We ran vdW-DF3-opt2 on wurtzite BeSe in P63mc and found that its volume is 17.1 Å³/atom. When Bi2Ca5O2 in P4/mmm is calculated with r²SCAN, the mean electron mass is 0.21 m_e.